| formula | symmetry | system | method | result |
|---|---|---|---|---|
| TiZr$_{3}$Sb$_{4}$ | P3m1, no. 156 | - | SevenNet-l3i5 (machine-learned potential) | G$_{H}$ 21.55 GPa; Hill-averaged Young's modulus 59.74 GPa; second-order elastic constant C$_{11}$ 96.77 GPa; second-order elastic constant C$_{12}$ 78.23 GPa; second-order elastic constant C$_{13}$ 86.38 GPa; second-order elastic constant C$_{33}$ 96.07 GPa |
| Ba$_{6}$SSe$_{3}$Te$_{2}$ | C2/m, no. 12 | - | HSE06 | calculated lowest direct bandgap 2.580 eV |
| InAl3As3P | Amm2 | +1.5% shear strain between [100] and [001] | HSE06 | calculated E$_{gap}$ 1.73 eV |
| AlNa$_{2}$H$_{5}$ | P4/mmm, no. 123 | (110) plane strained biaxially by +3.6% | PBEsol | cell volume per atom 12.4 Å^3/atom |